DFT results

According to PET-OMat-S (machine-learned potential), Sn3Si5 (tin silicide) (#160) (-1% biaxial strain in the (0001) plane) has an elastic strain energy of 2.316 meV/atom and a mean in-plane stress (negative in compression) of -1.435 GPa. At the PBE level, Sn3GeSi2N8 (Pm) (-0.8% biaxial strain in the (010) plane) shows an elastic strain energy of 1.949 meV/atom and a mean in-plane stress (negative in compression) of -2.620 GPa. At the PET-OMat-S (machine-learned potential) level, MnFe2 (Fmmm) (-0.8% biaxial strain in the (010) plane) shows an elastic strain energy of 1.473 meV/atom and a mean in-plane stress (negative in compression) of -2.723 GPa. At the PET-OMat-S (machine-learned potential) level, iron dichloride (#136) (-1.6% biaxial strain in the (001) plane) (remark: not the ground state) shows an elastic strain energy of 1.735 meV/atom and a mean in-plane stress (negative in compression) of -0.845 GPa. At the PBEsol level, Cd3Se2Te (#36) (+1% biaxial strain in the (010) plane) shows an elastic strain energy of 1.252 meV/atom and a mean in-plane stress (negative in compression) of 0.786 GPa. According to PBEsol, TaNb3P4 (C2) (+1% uniaxial strain along [100]) has an elastic strain energy of 1.761 meV/atom and a σ (uniaxial, tension positive) of 3.837 GPa. According to PET-MAD-S 1.6 (machine-learned potential), YSc5N6 (yttrium scandium nitride) (#47) (-0.8% biaxial strain in the (001) plane) has an elastic strain energy of 2.105 meV/atom and a mean in-plane stress (negative in compression) of -3.615 GPa. According to r2SCAN, a two-dimensional crystal of stannous selenide (-2% biaxial strain in its plane) (remark: doubtful: it relaxed to a cell whose proportions differ from the given one's by over 8%) has an elastic strain energy of 5.656 meV/atom and a mean in-plane stress (σxx + σyy)/2 (negative in compression) of -0.975 N/m. At the rev-vdW-DF2 level, GeBi3SbTe7 (#156) (+1.2% uniaxial strain along [11-20]) shows an elastic strain energy of 0.718 meV/atom and a σ (uniaxial, tension positive) of 0.603 GPa. According to PBEsol, MgAgAs-type TiPtGe (+1% biaxial strain in the (111) plane) has an elastic strain energy of 3.232 meV/atom and a mean in-plane stress (negative in compression) of 2.966 GPa. According to PET-OMat-S (machine-learned potential), lithium indium double tungstate (#15) (+4.5% shear strain between [100] and [010]) has an elastic strain energy of 3.043 meV/atom and a shear component of the stress tensor of 1.796 GPa. At the SevenNet-0 (machine-learned potential) level, β-pyrochlore CsOs2O6 (+2% uniaxial strain along [001]) shows an elastic strain energy of 2.463 meV/atom and a σ (uniaxial, tension positive) of 2.625 GPa. According to vdW-DF, In2PSb (R3m) (+4.5% shear strain between [1-100] and [11-20]) has an elastic strain energy of 4.389 meV/atom and a shear component of the stress tensor of 0.952 GPa. According to MACE-MPA-0 (machine-learned potential), CuGaO2 (R3m) (+3% biaxial strain in the (0001) plane) has an elastic strain energy of 17.46 meV/atom and a mean in-plane stress (negative in compression) of 7.409 GPa. According to PBEsol, Na2ZnBr4 (sodium zinc bromide) (#62) (-1.5% biaxial strain in the (001) plane) has an elastic strain energy of 1.090 meV/atom and a mean in-plane stress (negative in compression) of -0.336 GPa. At the PBE level, In8PAs7 (#146) (+1.5% uniaxial strain along [1-100]) shows an elastic strain energy of 1.167 meV/atom and a σ (uniaxial, tension positive) of 0.969 GPa. According to PBE, chalcostibite-type copper antimony diselenide (+2.4% biaxial strain in the (010) plane, other dimensions held) has an elastic strain energy of 6.541 meV/atom and a mean in-plane stress (negative in compression) of 1.701 GPa. At the PET-OMat-S (machine-learned potential) level, Pt2Cu3Al5 intermetallic (#123) (-0.75% biaxial strain in the (001) plane) shows an elastic strain energy of 0.549 meV/atom and a mean in-plane stress (negative in compression) of -0.811 GPa. According to MACE-MPA-0 (machine-learned potential), gallium monophosphide (#166) (+0.75% biaxial strain in the (0001) plane) has an elastic strain energy of 1.312 meV/atom and a mean in-plane stress (negative in compression) of 1.322 GPa. According to PBE+D3(BJ), 2H-stannic sulfide (-2.4% biaxial strain in the (0001) plane) has an elastic strain energy of 12.85 meV/atom and a mean in-plane stress (negative in compression) of -3.908 GPa. At the PBE level, lead(II) zirconate (#99) (+2.4% biaxial strain in the (100) plane) shows an elastic strain energy of 9.697 meV/atom and a mean in-plane stress (negative in compression) of 3.964 GPa. According to PBE, Ruddlesden–Popper Sr3Ti2O7 (I4/mmm) (-0.8% uniaxial strain along [110]) has an elastic strain energy of 0.644 meV/atom and a σ (uniaxial, tension positive) of -1.780 GPa. At the PBEsol level, In5N2As3 (#5) (-1.5% biaxial strain in the (001) plane, other dimensions held) shows an elastic strain energy of 5.731 meV/atom and a mean in-plane stress (negative in compression) of -2.825 GPa. At the PBE level, Zn2SSe (P3m1) (-0.75% uniaxial strain along [11-20]) shows an elastic strain energy of 0.346 meV/atom and a σ (uniaxial, tension positive) of -0.605 GPa. According to PBE+D3(BJ), zirconium chloride (#13) (-2% uniaxial strain along [100]) has an elastic strain energy of 0.611 meV/atom and a σ (uniaxial, tension positive) of -0.278 GPa. According to PBE, Sn2Ge3SiN8 (Pm) (-1% biaxial strain in the (001) plane) has an elastic strain energy of 2.307 meV/atom and a mean in-plane stress (negative in compression) of -2.596 GPa. At the PBE level, InAlAsSb (#25) (+1.5% biaxial strain in the (100) plane) shows an elastic strain energy of 2.984 meV/atom and a mean in-plane stress (negative in compression) of 1.301 GPa. According to CHGNet 0.3.0 (machine-learned potential), NiCu2Zn intermetallic (#123) (+1.6% biaxial strain in the (001) plane, other dimensions held) has an elastic strain energy of 6.010 meV/atom and a mean in-plane stress (negative in compression) of 4.542 GPa. According to PBE, rock salt yttrium(III) nitride (#225) (-4.5% uniaxial strain along [110], other dimensions held) has an elastic strain energy of 33.88 meV/atom and a σ (uniaxial, tension positive) of -16.63 GPa. According to PBEsol, CdHgSSe (#156) (-3% biaxial strain in the (0001) plane, other dimensions held) has an elastic strain energy of 21.00 meV/atom and a mean in-plane stress (negative in compression) of -4.262 GPa. According to PET-OMat-S (machine-learned potential), HfW2TiO8 (P2/m) (+1.2% biaxial strain in the (001) plane) (remark: doubtful: it relaxed to a cell whose proportions differ from the given one's by over 8%) has an elastic strain energy of 2.761 meV/atom and a mean in-plane stress (negative in compression) of 3.078 GPa. According to PBEsol, In2PAs (#115) (+1.2% shear strain between [110] and [001]) has an elastic strain energy of 0.402 meV/atom and a shear component of the stress tensor of 0.470 GPa.